Crystal  Space group  Case  Theory  Remark  ΔEf [eV]
AgAl  I4mm  neutral Ag vacancy (site 4 of 4), 24-atom cell, Al-rich  LDA  doubtful: it includes the strain energy of another functional's geometry  0.88
hexagonal As4 Ca3 P2 Sr3  P-62m, No. 189  neutral vacant P site, 36-atom cell, μi = μi(pure element)  HSE06  -  2.12
monoclinic Ag4 Al8 Y1  C2/m, No. 12  neutral vacant Ag site, 26-atom cell, μi = μi(pure element)  r²SCAN  -  0.25
InGa2AlAs4  I-4  neutral In vacancy, 40-atom cell, from the pure elements  AM05  doubtful: it includes the strain energy of another functional's geometry  3.46